{"compound": "RbCN", "space_group": "R3m", "system": "at the lattice parameters of KCN", "method": "DFT-HSE06", "computed bandgap energy [eV]": 6.39}
{"compound": "D022 niobium trialuminide", "space_group": "I4/mmm", "method": "PET-MAD-S 1.6 (machine-learned potential)", "volume per atom [Å³ per atom]": 15.8}
{"compound": "C4H4N8", "space_group": "P2_1/c", "system": "at 4 GPa", "method": "r2SCAN+D3(BJ)", "lowest zone-center optical phonon frequency (negative if imaginary) [cm⁻¹]": 47.36}
{"compound": "Mo3NbSe7Te", "space_group": "P3m1", "system": "-1% (0001) biaxial strain", "method": "r2SCAN+D3(BJ)", "strain component in the direction normal to (0001) [%]": 0.440}
{"compound": "K2AuCuSe2", "space_group": "C2/m", "system": "+0.75% biaxial strain in the (010) plane", "method": "DFT-PBEsol", "computed lowest direct band-gap energy E_dir [eV]": 1.363}
{"compound": "BaCa2CuSi2O8", "space_group": "P-3m1", "method": "DFT-PBEsol", "electronic density of states near the Fermi level (within about 0.4 eV) [states/eV per atom]": 0.179, "spin polarization near E_F [%]": -96.11, "maximum atom-resolved spin moment [μ_B]": 0.689}
{"compound": "C3NH5Br", "system": "2D form", "method": "HSEsol", "lowest zone-center optical phonon frequency (negative if imaginary) [cm⁻¹]": 15.38}
{"compound": "wurtzite germanium carbide", "space_group": "P6_3mc", "method": "DFT (LDA)", "remark": "doubtful: it includes the strain energy of another functional's geometry", "relative energy vs. the R3m polymorph [meV atom⁻¹]": 3.27}
{"compound": "MnBr2", "space_group": "C2/m", "method": "PBEsol+DMFT", "largest persistent d-electron local moment in the paramagnet [μ_B]": 4.869, "maximum instantaneous local moment of a d shell [μ_B]": 4.881}
{"compound": "Sr2BiTaO6", "space_group": "Fm-3m", "method": "MGGAC", "conduction-band effective mass [m₀]": 0.70}
{"compound": "Fe5VS8", "space_group": "Pm", "system": "(001) in-plane biaxial strain of -2.4%, no out-of-plane cell relaxation", "method": "DFT-r2SCAN", "average nearest-neighbour interatomic distance [Å]": 2.188, "shortest S–neighbor distance in the first coordination shell [Å]": 2.123, "first-shell S bond distance (max.) [Å]": 2.381}
{"compound": "LiO2Br", "space_group": "Cmcm", "method": "MACE-MPA-0+D3(BJ) (machine-learned potential)", "bulk elastic modulus [GPa]": 29}
{"compound": "BaInSiF", "space_group": "P4/nmm", "method": "DFT-HSE06", "electronic density of states near the Fermi level (within about 0.2 eV) [states/eV per atom]": 0.071}
{"compound": "Al4CO4 (aluminum tetraoxycarbide)", "space_group": "Cmc2_1", "method": "MGGAC", "energy at which optical absorption first reaches 10 per micrometre [eV]": 6.053, "reflectivity at 589 nm [%]": 7.479, "n(589 nm)": 1.753, "k at 589 nm": 0.000, "n(193 nm)": 2.173, "k at 193 nm": 0.232, "measured": "Al4CO4 (orthorhombic): refractive index 1.985 (at 589 nm, least principal value)"}
{"compound": "HfGeO4 (hafnium germanate)", "space_group": "Cmmm", "method": "DFT-PBEsol", "ε_∞ (isotropic average)": 4.688, "directionally averaged long-wavelength refractive index": 2.165}
{"compound": "Ag3GeF7", "space_group": "R3m", "system": "+3% uniaxial strain along [11-20], other dimensions held", "method": "evGW@r2SCAN", "computed bandgap energy [eV]": 4.37}